1. ferroelectric orthorhombic hafnium oxide, defect pair of N at the O position and N at the O position, charge +1, spin 1/2, on the O site with 3 Hf at a mean 2.10 Å and the O site with 3 Hf at a mean 2.10 Å, about C1 symmetry, nucleus: Hf with 6 O at 2.10 to 2.31 Å and 1 N at 2.17 Å, 3.04 Å from the atom with the most spin: HSE06 (remark: the electron may be partly the host's own; the isotropic part lacks core polarization) ¹⁷⁷Hf Fermi contact hyperfine interaction 83.3 MHz, ¹⁷⁷Hf anisotropic hyperfine parameter b (A∥ = a + 2b) 6.83 MHz
2. HfSiO4 in I41/amd, N on O's site next to Y on Hf's site, charge 0, spin 1, about Cs symmetry, nucleus: Hf with 7 O at 2.04 to 2.30 Å and 1 N at 2.23 Å, 2.23 Å from the atom with the most spin: PBEsol on HSE06 geometries (remark: the isotropic part lacks core polarization) ¹⁷⁷Hf Fermi contact hyperfine interaction -14.2 MHz, ¹⁷⁷Hf anisotropic hyperfine parameter b (A∥ = a + 2b) -0.53 MHz
3. HZO in Pc, monoclinic, defect pair of Ga at the Hf position and Ta at the Hf position, polar orthorhombic phase, Hf and Zr in alternate (001) planes, charge -1, spin 1/2, about C1 symmetry, nucleus: Hf with 7 O at 2.04 to 2.26 Å, 3.77 Å from the atom with the most spin: PBEsol on HSE06 geometries (remark: hardly checked against measurements for such a metal; the isotropic part lacks core polarization) ¹⁷⁷Hf Fermi contact hyperfine interaction 2.88 MHz, ¹⁷⁷Hf anisotropic hyperfine parameter b (A∥ = a + 2b) 0.55 MHz